Simulation summary

Crystal & Functional & Remark & Reaction energy for dissociation at 0 K [eV] \\
\hline
gas-phase dissociation GaCp3⁺ (rearranged) → GaCp2⁺ + Cp & ωB97M-V//ωB97X-D3(BJ) & not checked against measurements & 0.69 \\
gas-phase dissociation TeMe(OSiMe3)⁻ → TeMe + OSiMe3⁻ & ωB97M-V//ωB97X-D3(BJ) & not checked against measurements & 0.68 \\